Calculated properties

Formula, System, Theory, Remark, Result
SiCl₄ adsorbed at bare 4H-SiC (112̄0), "coverage 0.93 per nm², intact", RPBE-D3//r²SCAN+rVV10, "the same calculation in r2SCAN+rVV10 missed its lab check; at best metastable, as a reacted form is lower in r2SCAN+rVV10", adsorption energy (negative if bound) -0.55 eV
w-indium(III) nitride, point defect Taᵢ, r²SCAN with HSE06 band edges + a hydrogenic model with r²SCAN's band mass, "an unsure finite-size correction; a lower state may be missing; spin-orbit coupling matters here, and is left out; less sure for a partly filled d or f shell; this method missed its lab check", transition level above valence band (+2/+1) 0.66 eV; transition level below conduction band (+2/+1) 0.02 eV; transition level above valence band (+1/0) 0.67 eV; transition level below conduction band (+1/0) 0.01 eV
c-CCCCHCH on IrAl(110) with mixed Al/Ir termination, -, RPBE//rev-vdW-DF2, the same calculation in rev-vdW-DF2 missed its lab check, formation energy (against CH4(g) and H2(g)) 9.41 eV
bare TiSi₂ (001) substrate (C54 phase), "C atom (bonded to 3 H and C) of intact adsorbed EtCOOH, coverage 0.64 per nm²", r²SCAN on r²SCAN+rVV10 geometries, "the thin slab distorts; the surface is metastable, as it has a lower form; a bond of the surface opens", "Bader charge of C (ground state) 0.03 e; Bader charge of C (with the core hole, counting its charge) -1.12 e; adsorbate's gain of Bader electrons with the core hole (which overstates the charge transfer) 0.33"
decomposition of adsorbed Mo(CH₂CHCHCH₂)(CH₂CHCHCH) to adsorbed Mo(CH₂CHCHCH₂) and adsorbed CH₂CHCHCH on the Mo(110) surface, -, optB88-vdW//rev-vdW-DF2, this method puts whole depositions too far uphill, reaction energy (each species adsorbed separately) -0.11 eV
gas-phase reaction Ge(OtBu)4 + H2S → Ge(OtBu)3(SH) + tBuOH, -, r²SCAN-D4//PBE0-D3(BJ), not checked against measurements, reaction enthalpy at 298 K 3.9 kJ/mol
reduced-density amorphous InGaZnO₄ (ρ = 5.53 g cm⁻³), "O atom (bonded to 2 Ga and 1 Zn; to 1 In, 2 Ga and 1 Zn without the defect; 3.92 Å from the defect) at an O vacancy holding one H (charge -1; as H on metal; the missing O was bonded to 2 In and 1 Zn; nearest metals Zn at 1.7 Å, In at 1.7 Å, In at 2.3 Å, Zn at 3.2 Å and In at 3.3 Å)", LAK on r²SCAN geometries, "such values missed their lab check; a learned potential made the glass; metals trap two of the electrons, and in HSE06 such forms are almost never as stable as charge +1; the sign means little, as η is near 1", quadrupole coupling C_Q of ¹⁷O 2.53 MHz
α-cristobalite SiO₂(101) with 4.9 Q3 silanols (single Si-OH) per nm², "reaction O-HfCl3* + NH3 → O-HfCl2(NH2)* + HCl (co-reactant's ligand exchange; following O-H* + HfCl4 → O-HfCl3* + HCl; the grafted Hf is bonded to one O and one OH of the surface), 1.63 nm² cell", r²SCAN+rVV10, -, zero-point correction to the adsorption energy before reaction 0.13 eV; zero-point correction to the reaction energy (from the separated reactants to the separated products) -0.10 eV
Σ11(113)[11̄0] symmetric tilt GB in fcc Ag, -, PBEsol + Landauer transport, the same calculation in r2SCAN missed its lab check, specific resistance 0.0685 fΩ m²; mean electron reflection probability 5.62 %; Landauer conductance per area 0.8206 ×10¹⁵ S/m²
dissociative electron attachment to gas-phase Ni(O)H yielding NiO⁻ + H, -, B2GP-PLYP-D3(BJ)//ωB97X-D3(BJ), not checked against measurements; a ground state's spin is unsure, thermochemical threshold energy at 0 K 0.42 eV
isolated neutral V–Rb atom pair, "lowest electronic state found, spin-unrestricted", scalar-relativistic r²SCAN, -, net number of unpaired spins (0.6 Å apart) 2; net number of unpaired spins (0.7 Å apart) 0.00; net number of unpaired spins (0.8 Å apart) 0.00; net number of unpaired spins (0.9 Å apart) 2; net number of unpaired spins (1 Å apart) 4; net number of unpaired spins (1.1 Å apart) 4
amorphous ZrO2, "reaction Zr-O + H2 → Zr-H + H-O of one molecule with one Zr-O bond, at one 2.02 Å bond picked as typical, with the attacked Zr bonded to 7 O, and the leaving O to 3 Zr at angles of 107° and 145° to the bond, at the transition state", r²SCAN+rVV10, a learned potential made the glass; other bonds change too; the attacked bond doesn't fully break, Bader charge of the attacked Zr 2.64 e; Bader charge of the leaving O -1.26 e; Bader charge of the molecule's attacking H -0.56 e; Bader charge of the transferred H 0.57 e